Calculated properties

## single Mo adatom on a pseudomorphic Mo monolayer on Ta(110)
r²SCAN+rVV10 results
remark: not checked against measurements; the added element's arrangement is assumed
minimum activation energy for surface diffusion by hopping: 0.672 eV
adatom–surface atom exchange barrier, Eex: 1.330 eV

## single Cu adatom on 1 ML pseudomorphic Mo/Ru(0001)
RPBE results
remark: not checked against measurements; the added element's arrangement is assumed
minimum activation energy for surface diffusion by hopping: 0.078 eV

## Cu/Ni(100) (single adatom)
r²SCAN+rVV10 results
remark: this method missed its lab check on barriers
minimum activation energy for surface diffusion by hopping: 0.582 eV

## single Ru atom adsorbed on TiN(111) with a complete O overlayer at the bulk-continuation N sites
RPBE results
remark: the same calculation in r2SCAN+rVV10 missed its lab check on barriers; an idealized termination
minimum activation energy for surface diffusion by hopping: 0.618 eV

## single adsorbed Rh atom on Rh(111) surface-alloyed with Zn to 25% of the top layer
RPBE results
remark: not checked against measurements; the added element's arrangement is assumed
minimum activation energy for surface diffusion by hopping: 0.381 eV

## single adatom of Ru on Cu(111) with one quarter of its top-layer sites taken by Sn
RPBE results
remark: not checked against measurements; functionals disagree on its spin; the added element's arrangement is assumed
minimum activation energy for surface diffusion by hopping: 0.416 eV
adatom–surface atom exchange barrier, Eex: 0.854 eV

## C/β-Mo2N(001) (single adatom, clean surface)
r²SCAN+rVV10 results
remark: this method missed its lab check on barriers; the slab's magnetism may be an artefact
minimum activation energy for surface diffusion by hopping: 2.525 eV

## single adatom of W on Mo(110) with one quarter of its top-layer sites taken by In
r²SCAN+rVV10 results
remark: not checked against measurements; the added element's arrangement is assumed
minimum activation energy for surface diffusion by hopping: 2.289 eV
adatom–surface atom exchange barrier, Eex: 2.392 eV

## a single Ta adatom on bare Si(100), with buckled dimers (p(2×2))
rev-vdW-DF2 results
remark: the same calculation in r2SCAN+rVV10 missed its lab check on barriers
minimum activation energy for surface diffusion by hopping: 2.169 eV

## Ir/β-Si3N4(0001) (single adatom, clean surface)
r²SCAN+rVV10 results
remark: this method missed its lab check on barriers; the surface is metastable, as it has a lower form
minimum activation energy for surface diffusion by hopping: 2.687 eV

## a single Mo adatom on Co(0001)
RPBE results
remark: the same calculation in r2SCAN+rVV10 missed its lab check on barriers; functionals disagree on its spin
minimum activation energy for surface diffusion by hopping: 0.306 eV

## C/GaN(10-10) (single adatom, bare surface)
HSE06//r²SCAN+rVV10 results
remark: the same calculation in r2SCAN+rVV10 missed its lab check on barriers; the adatom is metastable, as it's lower once it enters or rearranges the surface
minimum activation energy for surface diffusion by hopping: 2.983 eV
Ea for hopping along the second-fastest diffusion direction: 3.085 eV

## single W adatom atop a coherently strained Nb monolayer on W(110)
PBEsol results
remark: not checked against measurements; functionals disagree on its spin; the added element's arrangement is assumed
minimum activation energy for surface diffusion by hopping: 0.464 eV

## Rh/Rh(2 ML)/Ir(111) (single adatom, pseudomorphic film)
RPBE results
remark: not checked against measurements; functionals disagree on its spin; the added element's arrangement is assumed
minimum activation energy for surface diffusion by hopping: 0.209 eV

## a single H adatom on Al(111)
PBEsol results
remark: the same calculation in r2SCAN+rVV10 missed its lab check on barriers
minimum activation energy for surface diffusion by hopping: 0.160 eV

## a single W adatom on monolayer WS2
r²SCAN+rVV10 results
remark: this method missed its lab check on barriers; the adatom is metastable, as it's lower once it enters or rearranges the surface
minimum activation energy for surface diffusion by hopping: 0.356 eV

## Co/TiC(100) (single adatom, bare surface)
rev-vdW-DF2 results
remark: the same calculation in r2SCAN+rVV10 missed its lab check on barriers
minimum activation energy for surface diffusion by hopping: 0.258 eV

## Pt/Ag(111) (single adatom)
r²SCAN+rVV10 results
remark: this method missed its lab check on barriers
minimum activation energy for surface diffusion by hopping: 0.052 eV

## Cu/Pd(110) (single adatom)
PBEsol results
remark: the same calculation in r2SCAN+rVV10 missed its lab check on barriers
minimum activation energy for surface diffusion by hopping: 0.419 eV
Ea for hopping along the second-fastest diffusion direction: 1.384 eV
adatom–surface atom exchange barrier, Eex: 0.591 eV

## one cobalt atom adsorbed on a graphene sheet
r²SCAN+rVV10 results
remark: this method missed its lab check on barriers; functionals disagree on its spin
minimum activation energy for surface diffusion by hopping: 0.071 eV

## a single Cu adatom on Ge(100)-(2×1), with one H on each dimer atom
PBEsol results
remark: the same calculation in r2SCAN+rVV10 missed its lab check on barriers; a lower route may have been missed; a lower site may have been missed; the adatom is metastable, as it's lower once it enters or rearranges the surface
minimum activation energy for surface diffusion by hopping: 0.535 eV
Ea for hopping along the second-fastest diffusion direction: 0.535 eV

## isolated P adatom on single-layer MoS2
PBEsol results
remark: the same calculation in r2SCAN+rVV10 missed its lab check on barriers
minimum activation energy for surface diffusion by hopping: 0.338 eV

## Al/Ti(0001) (single adatom)
PBEsol results
remark: the same calculation in r2SCAN+rVV10 missed its lab check on barriers; the program warned about an electronic state
minimum activation energy for surface diffusion by hopping: 0.054 eV